| formula | case | theory | remark | ΔE‡ relative to the separated reactants [eV] | change in transition-state energy on inhibition, inhibited minus uninhibited, most favourable site on each surface [eV] |
|---|---|---|---|---|---|
| amorphous SiO2 with 4.1 OH per nm² | reaction O-H* + HfCl4 → O-HfCl3* + HCl at a full inhibitor layer of bis(dimethylamino)dimethylsilane (bound by SiMe2(NMe2)2 + H* → SiC4H12N* + C2H7N; 2.1 per nm²), 1.45 nm² cell | r2SCAN+rVV10 | not checked against measurements; one patch of a glass that a learned potential made; the slab has a lower form; the top may be a constrained point on the way into the layer | -0.57 | 0.16 |